Computed values

- singly coordinated O with a dangling bond, bonded to one Si, near the SiO2/Si(111) interface, interface model 2, 0.7 Å into the amorphous SiO2 from interface 2, total charge 0, reaction: O-H → bare O + H in a nearby bond: r2SCAN + transition-state theory with a kT/h prefactor (remark: one path at one site in one model; not checked against measurements) log10 of the forward rate constant (s⁻¹) from the ZPE-corrected barrier at 125 °C -19.5, log10 of the forward rate constant (s⁻¹) from the ZPE-corrected barrier at 400 °C -6.0, log10 of the ZPE-corrected reverse rate constant in s⁻¹ at 125 °C 4.1, log10 of the ZPE-corrected reverse rate constant in s⁻¹ at 400 °C 7.9
- near-interface O dangling bond backed by a single Si, SiO2 on Si0.5Ge0.5(001) strained to Si, 5.3 Å into the amorphous SiO2 from interface 1, total charge 0, reaction: O-H + H′2 → O-H′ + HH′: r2SCAN + transition-state theory with a kT/h prefactor (remark: one path at one site in one model; the reactants have a lower arrangement; the same calculation in HSE06 missed its lab check) log10 of the forward rate constant (s⁻¹) from the ZPE-corrected barrier at 125 °C -21.1, log10 of the forward rate constant (s⁻¹) from the ZPE-corrected barrier at 400 °C -7.0
- a Si dangling bond (backed by two Si and one O) near the interface of HfSiO4 on Si(001), 0.7 Å into the Si from interface 1, the upper (001) face of Si against HfSiO4, total charge 0, reaction: Si-H → H in one of that atom's back bonds: HSE06 + transition-state theory with a kT/h prefactor (remark: one path at one site in one model; this method missed its lab check) log10 of the forward rate constant (s⁻¹) from the ZPE-corrected barrier at 125 °C -12.5, log10 of the forward rate constant (s⁻¹) from the ZPE-corrected barrier at 400 °C -1.9